monoclinic PdPt intermetallic (space group No. 12)
functional: EAM (force field)
lowest optical phonon frequency at Γ (imaginary shown as negative): 78.91 cm⁻¹

tetragonal ordered In0.25Al0.75As (space group No. 121)
functional: MS2
calculated min. direct gap: 1.819 eV